First-principles data

low-density amorphous structure of InGaZnO4 at 5.53 grams per cubic centimetre, O atom (of those within 4 Å) whose 1s level changes most at an O vacancy (charge +2); r2SCAN with half a core hole (remark: such values missed their lab check; a learned potential made the glass; some sites include a lasting rearrangement of the glass); shift of the centroid of the O K-edge absorption (relative to the same atom without the defect, mean over 16 sites): -0.11 eV; shift of the centroid of the O K-edge absorption (relative to the same atom without the defect, lowest of 16 sites): -0.60 eV; shift of the centroid of the O K-edge absorption (relative to the same atom without the defect, highest of 16 sites): 0.59 eV; scatter (1σ) of the shift of the centroid of the O K-edge absorption (over 16 sites): 0.25 eV